Calculated properties

When Fr4FeSbCl12 (P4/mmm) is calculated with r²SCAN+U+rVV10, the V<sub>zz</sub>(Fr) is -8.25 ×10²¹ V/m², the asymmetry parameter η of the Fr EFG tensor is 0.37, the V<sub>zz</sub>(Fe) is 0.37 ×10²¹ V/m², the asymmetry parameter η of the Fe EFG tensor is 0.00, the V<sub>zz</sub>(Sb) is -0.49 ×10²¹ V/m² and the asymmetry parameter η of the Sb EFG tensor is 0.00.